According to PET-OMat-S (machine-learned potential), Co2CuNi2Al5 (space group Amm2) (remark: without LO-TO splitting) has an ω_max(Γ) of 357 cm-1. At the r²SCAN level, YAu2InAl (space group P4/nmm) shows a cell volume per atom of 21.2 A^3/atom.